DFT results

monoclinic HfO₂(001) fluorinated with 7.6 bridging F per nm², then with O replaced by 2 F at a density of 0.9 per nm², recoil ejection of HfF3 from the surface, collective kick of the HfF₃ unit (shared ligands in) along the surface normal, outward, 4 Hf–O and 3 F–Hf bonds to the surface, Hf at −2.30 Å relative to the highest atom, 1.06 nm² cell, 0 K | r2SCAN molecular dynamics (remark: not checked against measurements) | estimated final outward KE of escaped HfF₃O following a recoil of 24.61 eV: 1.86 eV